trigonal Si$_{3}$N$_{4}$(10-10) with a cubic Ge(110) overlayer / r2SCAN+rVV10 / work of separation: 2.20 J/m2 / shortest interatomic distance across the interface: 1.86 Å / interface dipole barrier: 0.0773 eV
triclinic Ca$_{2}$V$_{2}$O$_{7}$(101) with a HfO$_{2}$(010) (Pbca) overlayer / r2SCAN+rVV10 / work of separation: 1.27 J/m2 / shortest interatomic distance across the interface: 1.79 Å / interface dipole barrier: -0.0504 eV
P63/mmc Cr2AlC(0001) on P63/mmc LaSeF(0001) / r2SCAN+rVV10 (remark: this method failed a lab check: work of separation) / work of separation: 1.92 J/m2
α-Bi$_{2}$Ti$_{4}$O$_{11}$(201) with a face-centered cubic Au(111) overlayer / r2SCAN+rVV10 (remark: this method failed a lab check: work of separation) / work of separation: 0.628 J/m2
trigonal Ta$_{2}$C(0001) with an orthorhombic PdGe(111) overlayer / r2SCAN+rVV10 / work of separation: 4.17 J/m2 / shortest interatomic distance across the interface: 2.58 Å / work function difference (PdGe minus Ta$_{2}$C): -0.314 eV
B32 LiGa(100) with a tetragonal Zr$_{2}$Si(101) overlayer / r2SCAN+rVV10 / work of separation: 2.31 J/m2 / shortest interatomic distance across the interface: 2.47 Å / work function difference (Zr$_{2}$Si minus LiGa): -0.453 eV
cubic TiN(100) with a hexagonal Nb$_{3}$Se$_{4}$(10-10) overlayer / r2SCAN+rVV10 / work of separation: 1.42 J/m2 / shortest interatomic distance across the interface: 2.15 Å / work function difference (Nb$_{3}$Se$_{4}$ minus TiN): 0.875 eV
Ta(110)/TaN-ended Ta$_{2}$N(11−21) interface / r2SCAN+rVV10 / work of separation: 4.53 J/m2 / min(W$_{sep}$, 2γ_metal): 4.53 J/m2 / angle of contact: 54.2 degrees / interlayer distance at the interface: 2.27 Å